vdW-DF-cx predicts that the (11-20) surface of Pb2CdSnSe4 (R3m) (10.5 Å film) has an ionization potential (IP) of 4.85 eV.
r²SCAN predicts that a (100)-oriented surface of BiOS (I4/mmm) (7.8 Å film) has an ionization potential (IP) of 4.73 eV.
GGA-PBEsol predicts that a (100)-oriented surface of AgMgRbTe2 (I-4m2) (13.4 Å film) has an ionization potential (IP) of 4.35 eV.
PBEsol+D3(BJ) gives a (11-20)-oriented surface of CaLi4Sb2 (R-3m) (9.3 Å film) an ionization potential (IP) of 3.96 eV.
HSEsol gives a (001)-oriented surface of Se4Ti5 (I4/m) (3.4 Å film) an ionization potential (IP) of 3.74 eV.
BEEF-vdW gives a (010)-oriented surface of Pb2SeTe (C2/m) (11.1 Å film) an ionization potential (IP) of 4.75 eV.
HSE gives a sheet of Br2CdFTl (P21/m) (2 layers) an ionization potential (IP) of 7.20 eV.
rVV10 predicts that a sheet of CrSeBr (Pmmn) (1 layer) has an ionization potential (IP) of 6.04 eV.
GGA-PBEsol gives a (100)-oriented surface of ferrous sulphate (FeSO4) (Pmn21) (11.9 Å film) (remark: not the ground state) an ionization potential (IP) of 5.07 eV.
DFT-LDA gives a (010)-oriented surface of BrClHNa (Cm) (8.8 Å film) an ionization potential (IP) of 6.92 eV.
r2SCAN+D3(BJ) gives a sheet of AsSBr (P21/m) (2 layers) an ionization potential (IP) of 6.40 eV.
HSE gives the (100) surface of Ta2VO6 (P42/mnm) (4.8 Å film) (remark: not the ground state) an ionization potential (IP) of 6.48 eV.
SOGGA predicts that a (11-20)-oriented surface of As3Cd4Na (R-3m) (8.9 Å film) has an ionization potential (IP) of 4.34 eV.
HSE predicts that a (010)-oriented surface of CSi6Sn3 (Imm2) (3.9 Å film) has an ionization potential (IP) of 4.87 eV.
PBEsol+D3(BJ) gives a (010)-oriented surface of As3GaIn4Sb2 (Cm) (8.7 Å film) an ionization potential (IP) of 4.69 eV.
rev-vdW-DF2 gives a sheet of Sb2SiTe4 (R-3m) (2 layers) an ionization potential (IP) of 4.62 eV.